{"compound": "Ta", "space_group": "Im-3m", "system": "free-standing 0.75 nm diameter [111] nanowire, 7 atoms per repeat", "method": "PBEsol on rescaled r²SCAN geometries", "remark": "functionals differ widely on its moments", "density of states at the Fermi level [states/(eV atom)]": 1.52}
{"compound": "tungsten (W)", "space_group": "Im-3m", "system": "randomly distributed N interstitials, 6.0 defects per 100 lattice sites", "method": "DFT-PBEsol", "density of states at the Fermi level [states/(eV atom)]": 0.52}
{"compound": "dimolybdenum nitride (Mo2N)", "space_group": "I4_1/amd", "system": "randomly distributed H_N substitutional defects, defect-to-lattice-site ratio 12.0:100, corresponding to 36% of the nitrogen positions", "method": "r²SCAN on PBEsol geometries", "remark": "the perfect host distorts too; even the perfect host changes shape in PBEsol, so it may not keep this structure", "density of states at the Fermi level [states/(eV atom)]": 0.50}
{"compound": "RhAl", "space_group": "Pm-3m", "system": "free-standing 0.48 nm diameter [100] nanowire, 4 atoms per repeat, as Al2Rh2", "method": "DFT (r2SCAN)", "remark": "magnetic here, unlike the bulk, perhaps spuriously", "density of states at the Fermi level [states/(eV atom)]": 0.256}
{"compound": "non-crystalline ZrAl", "system": "quenched from the melt", "method": "LDA on PBEsol geometries", "remark": "a learned potential made the glass", "density of states at the Fermi level [states/(eV atom)]": 0.78, "energy above the Cmcm crystal [eV/atom]": 0.182}
{"compound": "nickel monoaluminide (NiAl)", "space_group": "Pm-3m", "system": "randomly distributed Al_Ni substitutional defects, defect-to-lattice-site ratio 6.1:100, corresponding to 12% of the nickel positions", "method": "LDA on PBEsol geometries", "density of states at the Fermi level [states/(eV atom)]": 0.32}
{"compound": "nickel monosilicide (NiSi)", "space_group": "Pnma", "system": "randomly distributed C interstitials, concentration of 3.1 per 100 lattice sites, initially placed at the site identified by a DFT search", "method": "DFT-PBEsol", "remark": "the interstitials may not be on their most stable site", "density of states at the Fermi level [states/(eV atom)]": 0.30}
{"compound": "ZrN", "space_group": "Fm-3m", "system": "free-standing 0.46 nm thick (100) film, 2 atomic layers", "method": "PBEsol on rescaled r²SCAN geometries", "density of states at the Fermi level [states/(eV atom)]": 0.488}
{"compound": "scandium trialuminide (Al3Sc)", "space_group": "Pm-3m", "system": "free-standing (100) slab, 1.02 nm thick,, ordered array of 6 oxygen adatoms per nm² on the upper face of 5 atomic layers ending in aluminum on both sides", "method": "PBEsol on rescaled r²SCAN geometries", "density of states at the Fermi level (per atom of the conductor) [states/(eV atom)]": 0.293}
{"compound": "tungsten carbide (WC)", "space_group": "P-6m2", "system": "randomly distributed Cl_C substitutional defects, defect-to-lattice-site ratio 11.8:100, corresponding to 24% of the carbon positions", "method": "LDA on PBEsol geometries", "density of states at the Fermi level [states/(eV atom)]": 0.39}
{"compound": "PtSi", "space_group": "Pnma", "system": "free-standing 0.6 nm thick (001) film, 8 atomic layers, both faces Si-terminated and cut 0.66 Å above the next Pt layer", "method": "PBEsol + non-self-consistent spin-orbit coupling on rescaled r²SCAN geometries", "density of states at the Fermi level [states/(eV atom)]": 0.492}
{"compound": "gold (Au)", "space_group": "Fm-3m", "system": "free-standing (111) slab, 3.1 nm thick,, 13-layer slab", "method": "DFT (r2SCAN)", "density of states at the Fermi level [states/(eV atom)]": 0.278}
{"compound": "ditantalum nitride (Ta2N)", "space_group": "P-3m1", "system": "randomly distributed H_N substitutional defects, defect-to-lattice-site ratio 6.1:100, corresponding to 18% of the nitrogen positions", "method": "r²SCAN on PBEsol geometries", "density of states at the Fermi level [states/(eV atom)]": 0.43}
{"compound": "tungsten disilicide (WSi2)", "space_group": "I4/mmm", "system": "randomly distributed C_Si substitutional defects, defect-to-lattice-site ratio 3.2:100, corresponding to 5% of the silicon positions", "method": "DFT-PBEsol", "remark": "many defects may have changed form on relaxing", "density of states at the Fermi level [states/(eV atom)]": 0.15}
{"compound": "NiSi2", "space_group": "Fm-3m", "system": "randomly placed interstitial N atoms, 5.8 per 100 lattice sites", "method": "DFT-PBEsol", "remark": "not fully relaxed", "density of states at the Fermi level [states/(eV atom)]": 0.26}
{"compound": "Al4Ca", "space_group": "I4/mmm", "system": "randomly placed Al vacancies, 6.0 per 100 lattice sites, or 8% of the Al sites", "method": "r²SCAN on PBEsol geometries", "remark": "the lattice partly rebuilt itself on relaxing; a cell changed shape, which a film might not allow", "density of states at the Fermi level [states/(eV atom)]": 0.29}